V15P64S (C2)
functional: r2SCAN
net magnetic moment: 0.04 μB/atom

monoclinic Mn3Ca2O8 (C2/m)
functional: HSE06
net magnetic moment: 0.00 μB/atom

TiVGaC (P-3m1)
functional: r2SCAN
net magnetic moment: 0.00 μB/atom

Sr2Si5N8 (Cc)
functional: r2SCAN
net magnetic moment: 0.00 μB/atom

tetragonal Pt4PdCoFe2 (P4mm)
functional: r2SCAN
remark: the magnetic order is undecided
net magnetic moment: 1.27 μB/atom

rhombohedral Al4Zr2C5 (R-3m)
functional: r2SCAN
net magnetic moment: 0.00 μB/atom

Nb6Cr7 (R-3m)
functional: PBEsol
net magnetic moment: 0.00 μB/atom

cubic In2Zn5Ba3O11 (F-43m)
functional: r2SCAN
net magnetic moment: 0.00 μB/atom

Ni4Nb2O9 (Pbcn)
functional: r2SCAN+U
net magnetic moment: 0.00 μB/atom

rhombohedral Fe9Zr2Hf (R-3m)
functional: r2SCAN
net magnetic moment: 1.50 μB/atom

SrCu2Ge2 (I4/mmm)
functional: r2SCAN
net magnetic moment: 0.00 μB/atom

monoclinic GaRb3Se3 (C2/m)
functional: r2SCAN+rVV10
net magnetic moment: 0.00 μB/atom